{"formula": "CsK2Cl3", "sg": "P-3m1", "xc": "WC", "heat of formation [eV atom⁻¹]": -2.18}
{"formula": "Y2Ga", "sg": "I4/mmm", "xc": "AM05", "mean atomic volume [Å³/atom]": 25.5}